{"formula": "Mg3ZnSi2O8", "sg": "Cm, #8", "case": "uniaxial strain ε = +2% along [001]", "xc": "MACE-MPA-0 (machine-learned potential)", "remark": "without LO-TO splitting", "maximum zone-center phonon frequency (no LO-TO splitting) [cm-1]": 786}
{"formula": "NiAg5", "sg": "Cmmm, #65", "case": "+1.5% (001) biaxial strain, out-of-plane dimension fixed", "xc": "MACE-MPA-0 (machine-learned potential)", "remark": "without LO-TO splitting", "maximum zone-center phonon frequency (no LO-TO splitting) [cm-1]": 150}
{"formula": "L12 TiPd3", "xc": "r2SCAN", "remark": "without LO-TO splitting", "maximum zone-center phonon frequency (no LO-TO splitting) [cm-1]": 214}
{"formula": "Sc2S", "sg": "P-3m1, #164", "case": "uniaxial strain ε = +3.6% along [1-100]", "xc": "WC", "remark": "without LO-TO splitting", "maximum zone-center phonon frequency (no LO-TO splitting) [cm-1]": 345}
{"formula": "SbGa2Al3As6", "sg": "P3m1, #156", "xc": "GFN1-xTB (tight binding)", "remark": "without LO-TO splitting", "maximum zone-center phonon frequency (no LO-TO splitting) [cm-1]": 345}
{"formula": "SrP4", "sg": "P21/c", "xc": "PBEsol", "remark": "without LO-TO splitting", "maximum zone-center phonon frequency (no LO-TO splitting) [cm-1]": 473}
{"formula": "La4PAsBiSb", "sg": "P2/m, #10", "xc": "PBEsol", "remark": "without LO-TO splitting", "maximum zone-center phonon frequency (no LO-TO splitting) [cm-1]": 209}
{"formula": "MgCN2 (magnesium cyanamide)", "sg": "Pnma, #62", "case": "at 6 GPa", "xc": "PBEsol", "remark": "without LO-TO splitting", "maximum zone-center phonon frequency (no LO-TO splitting) [cm-1]": 2183}
{"formula": "Ti4NiPd", "sg": "Cmmm, #65", "case": "using the Ti4PdAu cell parameters", "xc": "r2SCAN", "remark": "without LO-TO splitting", "maximum zone-center phonon frequency (no LO-TO splitting) [cm-1]": 287}
{"formula": "BaMgZnGa2", "sg": "I-4m2, #119", "case": "uniaxial strain ε = +1% along [110]", "xc": "r2SCAN", "remark": "without LO-TO splitting", "maximum zone-center phonon frequency (no LO-TO splitting) [cm-1]": 228}
{"formula": "Pt2S3Te", "sg": "P3m1", "case": "+3% biaxial strain in the (0001) plane", "xc": "HSE06+D3(BJ)", "remark": "without LO-TO splitting", "maximum zone-center phonon frequency (no LO-TO splitting) [cm-1]": 332}
{"formula": "TiAl3", "sg": "Pm-3m", "case": "on the lattice of TiRu3", "xc": "r2SCAN", "remark": "without LO-TO splitting", "maximum zone-center phonon frequency (no LO-TO splitting) [cm-1]": 424}
{"formula": "Ti3MoIr2", "sg": "Cmmm, #65", "case": "+0.5% equibiaxial strain in (001)", "xc": "r2SCAN", "remark": "without LO-TO splitting", "maximum zone-center phonon frequency (no LO-TO splitting) [cm-1]": 293}
{"formula": "Y2C3N6", "sg": "C2/m, #12", "case": "-3% equibiaxial strain in (001)", "xc": "HSE06", "remark": "without LO-TO splitting", "maximum zone-center phonon frequency (no LO-TO splitting) [cm-1]": 2150}
{"formula": "Mg2NiN2", "sg": "C2/m, #12", "xc": "PET-MAD-S 1.6 (machine-learned potential)", "remark": "without LO-TO splitting", "maximum zone-center phonon frequency (no LO-TO splitting) [cm-1]": 703}
{"formula": "ScB3N4", "sg": "P-4m2, #115", "case": "using the AlB3N4 cell parameters", "xc": "HSE06", "remark": "without LO-TO splitting", "maximum zone-center phonon frequency (no LO-TO splitting) [cm-1]": 1215}
{"formula": "ordered SrMg0.5Zn0.5", "sg": "P4/mmm, #123", "xc": "PET-OMat-S (machine-learned potential)", "remark": "without LO-TO splitting", "maximum zone-center phonon frequency (no LO-TO splitting) [cm-1]": 156}
{"formula": "Al3VO4Cl4", "sg": "Fmm2, #42", "xc": "r2SCAN+D3(BJ)", "remark": "without LO-TO splitting", "maximum zone-center phonon frequency (no LO-TO splitting) [cm-1]": 780}
{"formula": "InAl2NSb2", "sg": "Cm, #8", "xc": "r2SCAN", "remark": "without LO-TO splitting", "maximum zone-center phonon frequency (no LO-TO splitting) [cm-1]": 838}
{"formula": "TaRh2B4", "sg": "Immm, #71", "xc": "PBEsol", "remark": "without LO-TO splitting", "maximum zone-center phonon frequency (no LO-TO splitting) [cm-1]": 756}
{"formula": "LaNi", "sg": "R-3m", "xc": "PET-OMat-S (machine-learned potential)", "remark": "without LO-TO splitting", "maximum zone-center phonon frequency (no LO-TO splitting) [cm-1]": 249}
{"formula": "CdGeBi2", "sg": "I-42d", "xc": "PBEsol", "remark": "without LO-TO splitting", "maximum zone-center phonon frequency (no LO-TO splitting) [cm-1]": 183}
{"formula": "LaGd2In3", "sg": "P4/mmm, #123", "xc": "PET-OMat-S (machine-learned potential)", "remark": "doubtful: it relaxed to a cell whose proportions differ from the given one's by over 8%; without LO-TO splitting", "maximum zone-center phonon frequency (no LO-TO splitting) [cm-1]": 117}
{"formula": "Sc2AlN3", "sg": "C2/m", "case": "on the lattice of Sc2GaN3", "xc": "PBEsol", "remark": "without LO-TO splitting", "maximum zone-center phonon frequency (no LO-TO splitting) [cm-1]": 706}
{"formula": "white tin (tin)", "case": "-1% equibiaxial strain in (110)", "experiment": "unstrained Sn (β-Sn, I41/amd): highest zone-centre phonon = 132.5 cm⁻¹ (Γ5 mode, neutron scattering)", "xc": "HSE06", "remark": "without LO-TO splitting", "maximum zone-center phonon frequency (no LO-TO splitting) [cm-1]": 130}
{"formula": "ScTaO4 (scandium tantalate)", "sg": "P21/c, #14", "xc": "PET-OMAD-S (machine-learned potential)", "remark": "without LO-TO splitting", "maximum zone-center phonon frequency (no LO-TO splitting) [cm-1]": 836}
{"formula": "Li2GaAlO4", "sg": "I-4, #82", "xc": "HSE06", "remark": "without LO-TO splitting", "maximum zone-center phonon frequency (no LO-TO splitting) [cm-1]": 743}
{"formula": "HfV3B8", "sg": "P6/mmm, #191", "xc": "PET-OMat-S (machine-learned potential)", "remark": "without LO-TO splitting", "maximum zone-center phonon frequency (no LO-TO splitting) [cm-1]": 875}
{"formula": "Ba2CrVSO5", "sg": "I4mm, #107", "xc": "SevenNet-0 (machine-learned potential)", "remark": "not the ground state; without LO-TO splitting", "maximum zone-center phonon frequency (no LO-TO splitting) [cm-1]": 590}
{"formula": "LaPd4Au", "sg": "Cmmm, #65", "xc": "PBEsol", "remark": "without LO-TO splitting", "maximum zone-center phonon frequency (no LO-TO splitting) [cm-1]": 262}
{"formula": "hexagonal GST-147", "sg": "P-3m1, #164", "case": "+1.5% [11-20] uniaxial strain, lateral dimensions fixed", "xc": "r2SCAN+rVV10", "remark": "without LO-TO splitting", "maximum zone-center phonon frequency (no LO-TO splitting) [cm-1]": 172}
{"formula": "BeCdZn2S4", "sg": "Cm, #8", "xc": "PET-MAD-S 1.6 (machine-learned potential)", "remark": "without LO-TO splitting", "maximum zone-center phonon frequency (no LO-TO splitting) [cm-1]": 560}